First-principles data

- ScZrAl₄ [F4̄3m, cubic]: r2SCAN imaginary part of the dielectric constant due to interband transitions at 3 eV 15, imaginary part of the dielectric constant due to interband transitions at 5 eV 9.4
- CaMg₂Ag [Cmcm, orthorhombic]: r2SCAN imaginary part of the dielectric constant due to interband transitions at 0.5 eV 92, imaginary part of the dielectric constant due to interband transitions at 0.75 eV 46, imaginary part of the dielectric constant due to interband transitions at 1 eV 36, imaginary part of the dielectric constant due to interband transitions at 1.25 eV 19, imaginary part of the dielectric constant due to interband transitions at 1.5 eV 12, imaginary part of the dielectric constant due to interband transitions at 2 eV 10
- CaCu5-type YCu₅: r2SCAN imaginary part of the dielectric constant due to interband transitions at 0.5 eV 84, imaginary part of the dielectric constant due to interband transitions at 0.75 eV 60, imaginary part of the dielectric constant due to interband transitions at 1 eV 29, imaginary part of the dielectric constant due to interband transitions at 1.25 eV 18, imaginary part of the dielectric constant due to interband transitions at 1.5 eV 11, imaginary part of the dielectric constant due to interband transitions at 2 eV 9.7
- Sr₂Au₄Ge₃As [P4̄m2, tetragonal]: r2SCAN imaginary part of the dielectric constant due to interband transitions at 3 eV 10, imaginary part of the dielectric constant due to interband transitions at 5 eV 6.8
- Y8AsP3Se4 [R-3m]: r2SCAN imaginary part of the dielectric constant due to interband transitions at 0.5 eV 5.4, imaginary part of the dielectric constant due to interband transitions at 0.75 eV 1.9, imaginary part of the dielectric constant due to interband transitions at 1 eV 4.3, imaginary part of the dielectric constant due to interband transitions at 1.25 eV 5.4, imaginary part of the dielectric constant due to interband transitions at 1.5 eV 2.6, imaginary part of the dielectric constant due to interband transitions at 2 eV 1.3
- CaZnSi [P63/mmc]: r2SCAN imaginary part of the dielectric constant due to interband transitions at 0.5 eV 15, imaginary part of the dielectric constant due to interband transitions at 0.75 eV 16, imaginary part of the dielectric constant due to interband transitions at 1 eV 11, imaginary part of the dielectric constant due to interband transitions at 1.25 eV 6.3, imaginary part of the dielectric constant due to interband transitions at 1.5 eV 8.1, imaginary part of the dielectric constant due to interband transitions at 2 eV 24
- Sc₄PdZn₂In [R3̄m, rhombohedral]: r2SCAN imaginary part of the dielectric constant due to interband transitions at 3 eV 11, imaginary part of the dielectric constant due to interband transitions at 5 eV 10
- Y₄PtTe₃ [Cmmm, orthorhombic]: r²SCAN+rVV10 imaginary part of the dielectric constant due to interband transitions at 3 eV 8.3, imaginary part of the dielectric constant due to interband transitions at 5 eV 11
- TiTaAlC [P6̄m2, hexagonal]: r2SCAN imaginary part of the dielectric constant due to interband transitions at 0.5 eV 29, imaginary part of the dielectric constant due to interband transitions at 0.75 eV 31, imaginary part of the dielectric constant due to interband transitions at 1 eV 32, imaginary part of the dielectric constant due to interband transitions at 1.25 eV 30, imaginary part of the dielectric constant due to interband transitions at 1.5 eV 23, imaginary part of the dielectric constant due to interband transitions at 2 eV 15
- RhPt₃Ge₄ [Pm, monoclinic]: r2SCAN imaginary part of the dielectric constant due to interband transitions at 3 eV 17, imaginary part of the dielectric constant due to interband transitions at 5 eV 12
- Zr₄Zn₂S [C2/m, monoclinic]: r2SCAN imaginary part of the dielectric constant due to interband transitions at 3 eV 11, imaginary part of the dielectric constant due to interband transitions at 5 eV 7.0
- Ba2Mg3Zn [R-3m]: r2SCAN imaginary part of the dielectric constant due to interband transitions at 3 eV 8.1, imaginary part of the dielectric constant due to interband transitions at 5 eV 2.7